We ran r2SCAN+rVV10 on Cs₂NiAs₂ (Cmcm) and found that its density ρ is 5.05 g/cm3, its energy above the convex hull of competing phases is -29 meV per atom and its cohesive energy (E_coh) is 3.08 eV atom⁻¹.

When Sc5Sb3 (P63/mcm) is calculated with r²SCAN, the density ρ is 5.35 g/cm3, the energy above the convex hull of competing phases is 10 meV per atom, the cohesive energy (E_coh) is 4.43 eV atom⁻¹ and the density of states at the Fermi level is 0.61 per eV per atom.

When CaCdO₂ (Pnma) is calculated with r²SCAN, the density ρ is 5.71 g/cm3, the energy above the convex hull of competing phases is 62 meV per atom and the cohesive energy (E_coh) is 4.40 eV atom⁻¹.

We ran r²SCAN on FeCoNi₂ (P4/mmm) and found that its density ρ is 8.87 g/cm3, its energy above the convex hull of competing phases is 23 meV per atom, its cohesive energy (E_coh) is 4.78 eV atom⁻¹ and its density of states at the Fermi level is 0.59 per eV per atom.

When Y3As2Te (I4/mmm) is calculated with r²SCAN, the density ρ is 5.75 g/cm3, the energy above the convex hull of competing phases is 61 meV per atom, the cohesive energy (E_coh) is 5.13 eV atom⁻¹ and the density of states at the Fermi level is 0.27 per eV per atom.

We ran r2SCAN+U on NaMg₄V₃O₁₂ (I-42d) and found that its density ρ is 3.41 g/cm3 and its energy above the convex hull of competing phases is -24 meV per atom.

When Ta (Im-3m) (no spin) is calculated with r2SCAN+rVV10, the density ρ is 16.80 g/cm3, the cohesive energy (E_coh) is 8.34 eV atom⁻¹ and the density of states at the Fermi level is 1.211 per eV per atom. As measured, Ta (Im-3m) has a density of 16600 kg/m³ (at STP). As measured, Ta (bcc, Im-3m) has a cohesive energy of 8.1 eV per atom.

We ran r2SCAN+rVV10 on Hf6N5 (C2/m) and found that its density ρ is 13.76 g/cm3, its energy above the convex hull of competing phases is 38 meV per atom, its cohesive energy (E_coh) is 7.65 eV atom⁻¹ and its density of states at the Fermi level is 0.33 per eV per atom.